1. Σ89 (994)[1-10] symmetric tilt grain boundary in bcc Mo: RPBE (remark: not checked against measurements) work of separation 3.65 J/m^2
2. Σ37 (750)[001] symmetric tilt grain boundary in bcc Ta: r²SCAN (remark: not checked against measurements) work of separation 4.21 J/m^2
3. Σ61 (11 1 0)[001] symmetric tilt grain boundary in bcc W: RPBE (remark: not checked against measurements) work of separation 5.92 J/m^2